Crystal  Space group  Theory  Remark  Bulk/shear modulus ratio  Speed of longitudinal sound waves [km s⁻¹]  Transverse elastic wave velocity v_t [km s⁻¹]  Average sound velocity [km s⁻¹]  Debye temperature [K]  κ_ph,min [W/m-K]
Ga1 Pt4 Sc2 Sn1  Amm2  r²SCAN  metallic, and in good metals electrons carry most of the heat  3.00  4.15  1.99  2.24  256  0.67
In1 Sn1 Zr1  Cmcm  r²SCAN  metallic, and in good metals electrons carry most of the heat  1.72  4.51  2.58  2.87  301  0.67